Calculated properties

Compound & Symmetry & System & Theory & Remark & Result \\
\hline
PdPt$_{2}$ & I4/mmm & Co incorporated on the Pt sublattice (CoPt), 1-in-18 replacement & r2SCAN & doubtful & net spin magnetisation per cell 6.44 μB \\
AlLaBaS$_{4}$ & P2$_{1}$/m & Sn incorporated on the Al sublattice (SnAl), 1-in-4 replacement & PBEsol & - & net spin magnetisation per cell 1 μB; maximum site-projected spin moment 0.154 μB \\
HgAg$_{2}$GeSe$_{2}$Te$_{2}$ & C2 & Ni incorporated on the Ag sublattice (NiAg), 1-in-8 replacement & PBEsol & doubtful & net spin magnetisation per cell 0.130 μB; maximum site-projected spin moment 0.102 μB \\
iron chlorine boracite & R3c & neutral B vacancy defect (VB) (site 3 of 3), 48 atoms/cell & r2SCAN-L & - & net spin magnetisation per cell 27 μB; maximum site-projected spin moment 3.857 μB \\
Cr$_{3}$Ag$_{3}$Rb$_{6}$Se$_{2}$Cl$_{16}$ & P1 & well-separated dopants & HLE17 & doubtful: the run may have ended in a false, metastable or unconverged electronic or spin state & net spin magnetisation per cell 10.98 μB \\
M-type lutetium tantalate & C2/c & Hf incorporated on the Lu sublattice (HfLu), 1-in-4 replacement & TASK & - & net spin magnetisation per cell 1 μB; maximum site-projected spin moment 0.710 μB \\
Al$_{3}$CoHf$_{2}$ & P6$_{3}$/mmc & neutral Hf vacancy defect (VHf), 36 atoms/cell & r2SCAN & doubtful & net spin magnetisation per cell 8.187 μB \\
Cs2AuH5 & I4mm & Ba substituting for Cs, 1 in 8 & HSE06 & doubtful: a missing or small moment may come from starting with too little spin, or none & net spin magnetisation per cell 0.000 μB; maximum site-projected spin moment 0.000 μB \\
orthorhombic BeSiN2 & Pna21 & Ir substituting for Be, 1 in 8 & r2SCAN+rVV10 & - & net spin magnetisation per cell 3 μB; maximum site-projected spin moment 1.366 μB \\
Sr2YAsO6 & R-3 & Si substituting for As, 1 in 4 & PBEsol & doubtful & net spin magnetisation per cell 0.333 μB; maximum site-projected spin moment 0.036 μB \\
silica & P6$_{3}$22 & Cu incorporated on the Si sublattice (CuSi), 1-in-12 replacement & PBEsol & - & net spin magnetisation per cell 3 μB; maximum site-projected spin moment 1.055 μB \\
Pd$_{14}$CrV & P4/mmm & neutral Pd vacancy defect ($\mathrm{Va_{Pd}}$) (site 4 of 5), 32 atoms/cell & PBEsol & doubtful & net spin magnetisation per cell 4.017 μB \\
CoTeMoO$_{6}$ & - & neutral O vacancy defect (VO) (1-fold site) in a sheet, 36 atoms/cell & r2SCAN & not the ground state & net spin magnetisation per cell 12 μB; maximum site-projected spin moment 2.638 μB \\
SnTiZrS$_{6}$ & P3m1 & Ga incorporated on the Ti sublattice (GaTi), 1-in-4 replacement & r2SCAN+rVV10 & doubtful: the moment doesn't fit the electron count, so bands are partly filled on this k-mesh & net spin magnetisation per cell 0.568 μB; maximum site-projected spin moment 0.068 μB \\
SnHgCu$_{2}$Te$_{4}$ & I$\bar{4}$2m & Co incorporated on the Hg sublattice (CoHg), 1-in-4 replacement & r2SCAN+rVV10 & doubtful: the moment doesn't fit the electron count, so bands are partly filled on this k-mesh & net spin magnetisation per cell 2.74 μB; maximum site-projected spin moment 2.253 μB \\
Ag$_{2}$Ba$_{2}$SeTeF$_{2}$ & P4mm & Sb incorporated on the Te sublattice (SbTe), 1-in-4 replacement & r2SCAN+rVV10 & doubtful & net spin magnetisation per cell 0.333 μB; maximum site-projected spin moment 0.089 μB \\